Calculated properties

According to r2SCAN ΔSCF on r2SCAN+rVV10 geometries, an O atom (in a molecule with no bond to the surface; bonded to C; accepting an H bond from N) of intact adsorbed tBuCOOH on (0001) face of beta-Si3N4 bearing 6.0 NH2 and 6.0 NH species per square nanometre (surface coverage 0.67 nm⁻²) (remark: its lab check passed, but had no case like this) has an O 1s core ionization energy (relative to the vacuum level of the surface with no adsorbate, calibrated using one experimental peak) of 535.64 eV.
At the HSE06 level, a substitutional Ba impurity at the Mo site (Ba_Mo) in 2H-MoSe2 (Δμi = 0 for all elements, relative to the elemental phases) (remark: a hybrid suits this metal reservoir poorly; not checked against measurements) shows a formation energy with the Fermi level at midgap of 5.07 eV, an energetically most favorable charge state, Fermi level halfway between VBM and CBM of -1 e, a formation energy in the +1 charge state with the Fermi level at the valence band maximum of 5.47 eV, a formation energy in the -1 charge state with the Fermi level at the valence band maximum of 5.78 eV and a formation energy in the -2 charge state with the Fermi level at the valence band maximum of 6.68 eV.
According to r2SCAN+rVV10, antipolar orthorhombic (Pbca) HfO2 with Sc on 6.25% of the cation sites and compensating vacancies on 1.56% of the O sites (clamped to the polar phase's (001) plane at +1% biaxial strain, in its own lowest orientation, one quasi-random Hf30Sc2O63 cell) (remark: not checked against measurements) has a smallest pseudocubic lattice constant of 4.963 Å, a length of the middle pseudocubic axis of 5.069 Å and a max(apc, bpc, cpc) of 5.276 Å.
According to r2SCAN, Si on As's site next to a vacancy of As in zinc-blende GaAs in F-43m (charge +2, Cs symmetry, local vibrational mode: the 2nd highest of 3) has a ν_harm of 409 cm^-1, a vibrational wavenumber in the harmonic approximation using a cell with 64 sites and a single k point of 402 cm^-1 and an ω_harm (defect ²⁸Si → ³⁰Si) of 398 cm^-1.